Calculated properties

[ωB97M-V/SMD//B3LYP-D4] Ge-H oxidation of GeH3-H by H2O2(aq), 3 extra explicit waters, c(etchant) = 1 mol/L, oxidation in one step (remark: this method missed its lab check; probably too high, as this functional overestimates saddles with a long O-O bond): electronic energy of the transition state relative to the separated reactants (Ge-O forms, H-O forms, Ge-H breaks, O-O breaks and 4 H transfers) = 143.0 kJ/mol
[ωB97M-V/SMD//B3LYP-D4] Si-Cl scission by OH⁻ (aq., SiH(SiH3)2-Cl cluster for post-halogen-etch Si), microsolvated by 3 additional H2O, c(etchant) = 1 mol/L, direct path without an adduct (remark: this method missed its lab check; no saddle was found, so a constrained structure stands in for it): electronic energy of the transition state relative to the separated reactants (Si-O forms, Si-Cl breaks and H transfer) = -25.5 kJ/mol
[ωB97M-V/SMD//B3LYP-D4] aqueous oxidation of the Ge-Ge bond of GeH2(GeH3)-GeH3 (a cluster model of germanium) by H2O2 with H3O⁺, 3 extra explicit H2O, preassociated etchant at 1 mol/L, concerted oxidation (remark: this method missed its lab check; probably too high, as this functional overestimates saddles with a long O-O bond): electronic energy of the transition state relative to the separated reactants (2 Ge-O bonds form, Ge-Ge breaks, O-O breaks and H transfer) = 103.3 kJ/mol
[ωB97M-V/SMD//B3LYP-D4] Ge-H oxidation of Ge(GeH3)F2-H (Ge cluster model) by CH3COOOH(aq), 3 extra explicit waters, c(etchant) = 1 mol/L, oxidation in one step (remark: this method missed its lab check; probably too high, as this functional overestimates saddles with a long O-O bond): electronic energy of the transition state relative to the separated reactants (2 Ge-O bonds form, H-O forms, Ge-H breaks, O-O breaks and 2 H transfers) = 93.3 kJ/mol
[ωB97M-V/SMD//B3LYP-D4] Ge–H oxidation reaction between the germanium model cluster GeH(GeH3)2-H and H2SO5 in water, 3 extra explicit H2O, preassociated etchant at 1 mol/L, concerted oxidation (remark: this method missed its lab check; probably too high, as this functional overestimates saddles with a long O-O bond): electronic energy of the transition state relative to the separated reactants (Ge-O forms, H-O forms, Ge-H breaks and O-O breaks) = 78.1 kJ/mol
[ωB97M-V/SMD//B3LYP-D4] the aqueous oxidation of the Si-H bond of SiH(SiH3)2-H (a cluster model of silicon) by Br2, 3 further explicit waters, etchant at 1 mol/L, one-step oxidation (remark: this method missed its lab check; no saddle was found, so a constrained structure stands in for it): electronic energy of the transition state relative to the separated reactants (Si-O forms, H-Br forms, Si-H breaks, Br-Br breaks and H transfer) = -9.0 kJ/mol
[ωB97M-V/SMD//B3LYP-D4] the aqueous cleavage of the Sn-N bond of Sn(OH)3-NHSn(OH)3 (a cluster model of the oxidised surface of a nitride of Sn) by acid hydrolysis with H3O⁺, 3 further explicit waters, etchant at 1 mol/L, hydrolysis (remark: this method missed its lab check; no saddle was found, so a constrained structure stands in for it; includes the metal's uptake of water; the metal may hold too few waters; forms with a further bridge, which can be much lower, were left out): ΔE‡ for Sn–N cleavage relative to separated reactants = -132.3 kJ/mol
[ωB97M-V/SMD//B3LYP-D4] the aqueous oxidation of the Si-B bond of Si(OH)3-BH3⁻ (a cluster model of boron-doped silicon) by H2O2, 3 further explicit waters, etchant at 1 mol/L, one-step oxidation (remark: this method missed its lab check; probably too high, as this functional overestimates saddles with a long O-O bond): electronic energy of the transition state relative to the separated reactants (Si-O forms, B-O forms, Si-B breaks, O-O breaks and H transfer) = 82.8 kJ/mol
[ωB97M-V/SMD//B3LYP-D4] the aqueous oxidation of the Si-Si bond of SiH2(SiH3)-SiH3 (a cluster model of silicon) by H2O2 with H3O⁺, 3 further explicit waters, etchant at 1 mol/L, its parts already together, one-step oxidation (remark: this method missed its lab check; probably too high, as this functional overestimates saddles with a long O-O bond): electronic energy of the transition state relative to the separated reactants (2 Si-O bonds form, Si-Si breaks, O-O breaks and 2 H transfers) = 97.4 kJ/mol
[ωB97M-V/SMD//B3LYP-D4] the aqueous cleavage of the Sn-O bond of Sn(OH)3-OSi(OH)3 (a cluster model of a silicate of Sn) by OH⁻, 3 further explicit waters, etchant at 1 mol/L, hydrolysis (remark: this method missed its lab check; no saddle was found, so a constrained structure stands in for it; includes the metal's uptake of water; the metal may hold too few waters; forms with a further bridge, which can be much lower, were left out): ΔE‡ for Sn–O cleavage relative to separated reactants = -156.0 kJ/mol
[ωB97M-V/SMD//B3LYP-D4] the aqueous oxidation of the Ge-H bond of Ge(GeH3)2(OH)-H (a cluster model of germanium) by HO2⁻, 3 further explicit waters, etchant at 1 mol/L, one-step oxidation (remark: this method missed its lab check; probably too high, as this functional overestimates saddles with a long O-O bond): electronic energy of the transition state relative to the separated reactants (Ge-O forms, H-O forms, Ge-H breaks, O-O breaks and 2 H transfers) = 81.3 kJ/mol
[ωB97M-V/SMD//B3LYP-D4] OH⁻-induced splitting of the Ti–O bond in a water-solvated titanium silicate cluster (Ti(OH)3-OSi(OH)3), reactants plus 3 explicit H2O, etchant conc. 1 M, hydrolysis route (remark: this method missed its lab check; the vibrations don't confirm a saddle; includes the metal's uptake of water; the metal may hold too few waters; forms with a further bridge, which can be much lower, were left out): ΔE‡ for Ti–O cleavage relative to separated reactants = -108.6 kJ/mol
[ωB97M-V/SMD//B3LYP-D4] aqueous oxidation of the Si-H bond of Si(SiH3)3-H (a cluster model of silicon) by H2O2 with HCl, 3 extra explicit H2O, preassociated etchant at 1 mol/L, concerted oxidation (remark: this method missed its lab check; probably too high, as this functional overestimates saddles with a long O-O bond): electronic energy of the transition state relative to the separated reactants (Si-O forms, H-O forms, Si-H breaks, O-O breaks and H transfer) = 94.6 kJ/mol
[ωB97M-V/SMD//B3LYP-D4] aqueous cleavage of the Ge-H bond of GeH(GeH3)2-H (a cluster model of germanium) by water (helped by H3PO4), microsolvated by 3 additional H2O, c(etchant) = 1 mol/L, direct path without an adduct (remark: this method missed its lab check): electronic energy of the transition state relative to the separated reactants (Ge-O forms, Ge-H breaks and 3 H transfers) = 101.2 kJ/mol, electronic energy change from the isolated reactants to the product complex = -10.3 kJ/mol
[ωB97M-V/SMD//B3LYP-D4] GeH2(GeH3)-GeH3 + CH3COOOH reaction (aqueous Ge-Ge oxidation, cluster model of Ge), 3 extra explicit waters, c(etchant) = 1 mol/L, oxidation in one step (remark: this method missed its lab check; probably too high, as this functional overestimates saddles with a long O-O bond): electronic energy of the transition state relative to the separated reactants (2 Ge-O bonds form, Ge-Ge breaks and O-O breaks) = 105.4 kJ/mol
[ωB97M-V/SMD//B3LYP-D4] aqueous oxidation of the Si-H bond of Si-H on the dimer of a nine-atom cage cut from Si(100) and capped with H (a cluster model of silicon) by peracetic acid, 3 extra explicit waters, c(etchant) = 1 mol/L, oxidation in one step (remark: this method missed its lab check; probably too high, as this functional overestimates saddles with a long O-O bond): electronic energy of the transition state relative to the separated reactants (Si-O forms, H-O forms, Si-H breaks, O-O breaks and 2 H transfers) = 96.2 kJ/mol